We ran BEEF-vdW on HgCdO2 [Pmmn] (remark: doubtful: the cell and its end members may not have kept one structure) and found that its enthalpy of mixing ΔH_mix from the Pnma end members HgO and CdO is 68.62 meV/atom.